First-principles data

* LiYRhP (F-43m, cubic): HSE06 theoretical VBM–CBM gap 1.02 eV
* GdScO<sub>2</sub> (R-3m, rhombohedral): PBEsol (remark: without LO-TO splitting) highest optical phonon frequency at Γ 620 1/cm
* Ta2Pt2In (I4/mmm): PET-OMAD-S (machine-learned potential) bulk modulus B 161 GPa
* Hg3SSe2 (Imm2), on the lattice of Cd3SSe2: PBEsol+D3 theoretical VBM–CBM gap 0.00 eV